crystal & symmetry & system & method & remark & result \\
\hline
LuAlB$_{2}$O$_{6}$ & C2/c, monoclinic & temperature: 300, grain: 20 & r²SCAN & - & lattice thermal conductivity in its best direction at 300 K by the Boltzmann equation in r2SCAN 12.16 W/(m K); mean lattice thermal conductivity with one isotope of each element at 300 K by the Boltzmann equation in r2SCAN 11.24 W/(m K); share of the heat-carrying phonons' scattering that is by four-phonon collisions at 300 K by the Boltzmann equation in r2SCAN 3 %; free path beyond which half of the heat is carried at 300 K by the Boltzmann equation in r2SCAN 63.8 nm \\
BaGeTe₂ & R3̄m & - & r²SCAN & without LO-TO splitting & highest zone-center phonon frequency 134 cm⁻¹ \\
Pb$_{2}$SbCl & R-3m, rhombohedral & - & r2SCAN+rVV10 & - & formation energy -0.6 eV per atom \\
LaCd$_{3}$ & Fm-3m, cubic & - & r²SCAN & - & volume 25 Å³ per atom \\
NaLi3I4 & Pca21 & - & r2SCAN, of the electrons alone, at long wavelengths & - & birefringence 0.017; refractive index 1.716 \\
Ba3LuSb2O9 & Immm & - & PBE0 & - & formation energy -2.5 eV per atom \\
MoSeS & P3m1, trigonal & - & r2SCAN+rVV10 & - & formation energy -0.8 eV per atom \\
LiAsTe2 & R-3m & - & HSE06+D3, of the electrons alone, at long wavelengths & - & birefringence 1.421; refractive index 4.600 \\